First-principles data

Within r²SCAN+rVV10 with HSE06 band edges, interstitial Pt in h-BN (P63/mmc) (remark: a lower state may be missing) is found to have a lowest stable charge state q of -2 e. Within DFT-HSE06, zinc replacing carbon (Zn_C) in zinc blende silicon carbide (remark: a further charge may be stable; a charge may not be stable) is found to have a lowest stable charge state q of -1 e. Within DFT-HSE06, Y on Zn's site in ZnTe (F-43m) (remark: this method missed its lab check) is found to have a lowest stable charge state q of -1 e. Within r²SCAN+rVV10 with HSE06 band edges, the chromium interstitial (Cr_i) in B3 aluminum antimonide (remark: a lower state may be missing; the guest may have taken a host atom's site; a further charge may be stable) is found to have a lowest stable charge state q of -1 e.